## Fe2Co3Ni3 (P4mm, #99), uniaxial [110] strain of -0.75%
PET-OMat-S (machine-learned potential) results
strain-induced change in total energy: 0.475 meV atom⁻¹
uniaxial tensile stress (negative in compression): -1.886 GPa

## orthorhombic Ca2Si (Pnma, #62), uniaxial [010] strain of -2%
PBEsol results
strain-induced change in total energy: 1.943 meV atom⁻¹
uniaxial tensile stress (negative in compression): -1.137 GPa

## InAlO3 (Cm, #8), +0.8% equibiaxial strain in (010)
PET-OMAD-S (machine-learned potential) results
strain-induced change in total energy: 1.443 meV atom⁻¹
mean in-plane stress (negative in compression): 2.557 GPa

## Hf6O (P-31c, #163), +2% equibiaxial strain in (0001)
r2SCAN results
remark: doubtful
strain-induced change in total energy: 13.17 meV atom⁻¹

## AgAlO2 (Pna21), +2.4% biaxial strain in the (010) plane, other dimensions held
PBEsol results
strain-induced change in total energy: 10.47 meV atom⁻¹
mean in-plane stress (negative in compression): 5.649 GPa

## L12 Ni3Pt (Pm-3m, #221), under biaxial strain of +2.25% in the (001) plane, other dimensions fixed
PET-OMat-S (machine-learned potential) results
strain-induced change in total energy: 16.85 meV atom⁻¹
mean in-plane stress (negative in compression): 9.327 GPa

## Ga2AlAs3 (Imm2, #44), -2% equibiaxial strain in (001)
LDA results
strain-induced change in total energy: 6.961 meV atom⁻¹
mean in-plane stress (negative in compression): -2.564 GPa

## Ba2TiSnO6 (P4/mmm, #123), -1% equibiaxial strain in (001)
rigid-ion Morse (force field) results
strain-induced change in total energy: 2.210 meV atom⁻¹
mean in-plane stress (negative in compression): -2.678 GPa

## AgCd2AlS4 (Pmn21, #31), +2% equibiaxial strain in (001)
PBE results
remark: doubtful: it includes the strain energy of another functional's geometry
strain-induced change in total energy: -6.102 meV atom⁻¹

## YSc2N3 (P4/mmm, #123), -1.5% equibiaxial strain in (100)
PET-MAD-S 1.6 (machine-learned potential) results
strain-induced change in total energy: 7.326 meV atom⁻¹
mean in-plane stress (negative in compression): -6.384 GPa

## HgPSe3 (C2/m, #12), under biaxial strain of +2% in the (001) plane, other dimensions fixed
PET-MAD-S 1.6+D3(BJ) (machine-learned potential) results
strain-induced change in total energy: 5.516 meV atom⁻¹
mean in-plane stress (negative in compression): 1.672 GPa

## MgCd5S3Se3 (P3m1, #156), -0.5% equibiaxial strain in (0001)
PET-OMAD-S (machine-learned potential) results
strain-induced change in total energy: 0.354 meV atom⁻¹
mean in-plane stress (negative in compression): -0.436 GPa